Calculated properties

When the etch step F2(g) → F (on a further H) + F (on the site's own Si), with the surface's Si-Si (the named bond) and Si-H parted, which frees HF (the first reaction of F2 near the Si-Si back bond of (*Si)(*SiH)2SiF) on hydrogen-terminated silicon (110) with one Si-H bond per top-layer atom (1.25 nm² cell) is calculated with HSE06-D3(BJ)//r2SCAN+rVV10 (remark: its k-points omit Γ, so the gap may be too wide), the theoretical thin-slab bandgap (before the etch step, surface states included) is 2.51 eV, the HOMO level of the slab before the etch step (E_vac = 0) is -5.70 eV, the lowest unoccupied level of the slab relative to the vacuum level before reaction is -3.18 eV and the theoretical E_g of the thin slab with adsorbed products, surface states included is 2.31 eV. We ran HSE06-D3(BJ)//r2SCAN+rVV10 on the etch step (*N)3SiF + HF(g) + H2O(g) → (*N)2SiF2 + *NH + H2O(g) (HF breaking the Si-N back bond, with H2O as the proton's relay) on amorphous Si3N4 with 4.3 NH2 and 4.3 NH per nm² (at the Si that starts bonded to F at 1.61, N at 1.74, N at 1.74 and N at 1.75 Å, whose 1.74 Å bond breaks, 1.16 nm² cell) (remark: its edge-sharing tetrahedra may be unusually reactive; one patch of a glass that a learned potential made; one site of one small amorphous model; the surface is metastable, as it has a lower form) and found that its theoretical electronic band gap of the thin slab model at the end of the step, including surface states, with any evolved gas removed is 4.72 eV, its highest occupied energy level of the slab relative to vacuum after the reaction step and removal of any gaseous product is -5.54 eV and its lowest unoccupied energy level of the slab relative to vacuum after the reaction step and removal of any gaseous product is -0.82 eV. When the etch step (*O)2Si(CH3)2 + H2O(g) → (*O)Si(CH3)2(OH) + *OH (H2O breaking the Si-O back bond) on a-SiO2 with 4.1 Si-CH3 groups/nm² (at the Si that starts bonded to O at 1.64, O at 1.65, C at 1.84 and C at 1.85 Å, whose 1.64 Å bond breaks, 1.45 nm² cell) is calculated with HSE06-D3(BJ)//r2SCAN+rVV10 (remark: one patch of a glass that a learned potential made; one site of one small amorphous model), the theoretical thin-slab bandgap (before the etch step, surface states included) is 6.96 eV, the HOMO level of the slab before the etch step (E_vac = 0) is -7.94 eV, the lowest unoccupied level of the slab relative to the vacuum level before reaction is -0.98 eV and the theoretical E_g of the thin slab at the TS, surface states included is 6.21 eV.